Simulation summary

With vdW-DF-cx, we obtain for Y$_{2}$ScNiZn$_{2}$ (No. 10) (remark: doubtful: it includes the strain energy of another functional's geometry) an energy of mixing from Sc3NiZn2 and Y3NiZn2 in the Cmmm structure of 28.07 meV/atom.

With r2SCAN, we obtain for Y$_{5}$ScNi$_{2}$Zn$_{4}$ (No. 12) (remark: doubtful: the cell and its end members may not have kept one structure) an energy of mixing from Sc3NiZn2 and Y3NiZn2 in the Cmmm structure of 16.80 meV/atom.